Computed values

Si (Fd-3m) with Ga on 3.12% of the Si sites (1.5×10²¹ cm⁻³), periodic array of neutral dopants, at the undoped r2SCAN lattice, site symmetry -43m by r²SCAN (remark: not checked against measurements) => average first-shell distance around gallium 2.387 Å, displacement of the Ga atom from its ideal lattice site 0.00 Å, average distance from the original host atom to its nearest neighbors before substitution 2.357 Å
3C-SiC (F-43m) with Ga on 0.926% of the Si sites (4.5×10²⁰ cm⁻³), periodic array of neutral dopants, at the undoped r2SCAN lattice, site symmetry -43m by r²SCAN (remark: not checked against measurements) => average first-shell distance around gallium 2.000 Å, displacement of the Ga atom from its ideal lattice site 0.00 Å, average distance from the original host atom to its nearest neighbors before substitution 1.887 Å
Si3Ge (P-4m2) with Ga on 3.12% of the Ge sites (3.8×10²⁰ cm⁻³), ordered alloy, periodic array of neutral dopants, at the undoped r2SCAN lattice, site symmetry -42m by r²SCAN (remark: not checked against measurements) => average first-shell distance around gallium 2.379 Å, displacement of the Ga atom from its ideal lattice site 0.00 Å, average distance from the original host atom to its nearest neighbors before substitution 2.396 Å
Fd-3m germanium host with gallium impurities at 3.12% occupancy of the Ge site (1.4×10²¹ cm⁻³), neutral dopant in a -43m configuration, repeated periodically, cell clamped at the dopant-free r2SCAN lattice by r²SCAN (remark: not checked against measurements) => average first-shell distance around gallium 2.436 Å, displacement of the Ga atom from its ideal lattice site 0.00 Å, average distance from the original host atom to its nearest neighbors before substitution 2.458 Å
heavily doped Si (Fd-3m) with Ga substituting for 0.463% of the host atoms (2.3×10²⁰ cm⁻³), neutral dopant in a -43m configuration, repeated periodically, cell clamped at the dopant-free r2SCAN lattice by r²SCAN (remark: not checked against measurements) => average first-shell distance around gallium 2.383 Å, displacement of the Ga atom from its ideal lattice site 0.00 Å, average distance from the original host atom to its nearest neighbors before substitution 2.357 Å
In2O3:Ga (Ia-3, 6.25% of In sites, [Ga] = 1.9×10²¹ cm⁻³), periodic array of neutral dopants, site beside 6 O, at the undoped r2SCAN lattice, site symmetry -3 by r²SCAN (remark: not checked against measurements; another form is close in energy, and other methods may prefer it) => average first-shell distance around gallium 2.050 Å, displacement of the Ga atom from its ideal lattice site 0.00 Å, average distance from the original host atom to its nearest neighbors before substitution 2.183 Å, average linear lattice strain if the cell were allowed to relax -0.531 %, relative change in lattice parameter per unit dopant concentration -2.78 Å3, calculated lattice-strain component of ΔEg upon doping 0.090 eV
Ge-site-doped SiGe (F-43m) with 2.2×10²⁰ Ga atoms per cm³ (0.926% of that sublattice), neutral dopants periodically arranged in the ordered alloy, cell fixed to the undoped r2SCAN one, site point group -43m by r²SCAN (remark: not checked against measurements) => average first-shell distance around gallium 2.382 Å, displacement of the Ga atom from its ideal lattice site 0.00 Å, average distance from the original host atom to its nearest neighbors before substitution 2.402 Å